First-principles data

compound & space group & case & method & remark & calculated band gap [eV] \\
\hline
Hg2Zn3Se2Te3 & R3m & - & HISS & - & 1.06 \\
Sb₈Se₅STe₆ & Cm, monoclinic & - & r2SCAN+D3(BJ) & - & 0.35 \\
Ca5Ag & P4/mmm & (110) surface, 8.0 Å film & r2SCAN meta-GGA & - & 0.00 \\
SnZnS2 & Cm & sheet, 3 layers & HSE06+D3 & - & 2.34 \\
Zn₅In₂Te₆Se₂ & Cm, monoclinic & - & HSE06 hybrid DFT & - & 1.37 \\
WFePt₂ & P4/mmm, tetragonal & - & r2SCAN meta-GGA & - & 0.00 \\
Ga₈Te₅SeS₂ & Pm, monoclinic & - & rev-vdW-DF2 & - & 0.46 \\
SrRh2O6 & P-31m & (11-20) surface, 10.4 Å film & HSE06 hybrid DFT & doubtful: the cells may be in different spin or electronic states, so their differences needn't come from the stated change & 0.77 \\
IrAl₃ & Pnma, orthorhombic & - & DFT-LDA & - & 0.00 \\
TiWB₂ & Pmc2₁, orthorhombic & (010) facet, 9.0 Å thick layer & r2SCAN meta-GGA & - & 0.00 \\
MgPdGa & Pnma & (010) surface, 6.3 Å film & DFT (PBEsol) & - & 0.00 \\
BeZnGe₂As₄ & I-4, tetragonal & - & r2SCAN+D3(BJ)-ATM & - & 0.93 \\